{"formula": "Bi2Se3 monolayer on a polar single-layer α-In2Se3 substrate", "case": "1×1 polar layer strained to the 1×1 Bi2Se3 lattice, with its polarization and tetrahedrally coordinated side toward the overlayer", "xc": "optB86b-vdW", "remark": "not checked against measurements", "lowest conduction-band energy of Bi2Se3 referred to the vacuum on the polar-layer side of the heterostructure [eV]": -6.295}